Q: What does DFT-r2SCAN give for Ni incorporated on the Co sublattice in CoIr7 (space group Fm-3m) (1 in 4)?
A: The density of states within about 0.4 eV of the Fermi energy is 0.868 states/eV per atom, the spin polarisation of the electronic states near the Fermi level is -6.44 %, the cell spin magnetic moment is 12.8 μ_B and the highest spin moment of any atom is 2.265 μ_B.

Task: estimate the r²SCAN+SOC result for a neutral Pt vacancy (next to 4 Au and 8 Pt) in Pt6AuGa (space group P4/mmm) (32-atom cell).
Answer: density of states within about 0.4 eV of the Fermi energy 0.831 states/eV per atom